Computed values

crystal	space group	functional	remark	density of states within about 0.4 eV of the Fermi level [states/eV per atom]	energy of mixing from Cu3Al and Cu3Ag in the Immm structure [meV/atom]
Cu₆AlAg	Cmmm, No. 65	r2SCAN	doubtful: the k-mesh, or the interpolation on it, may be too coarse	0.262	5.023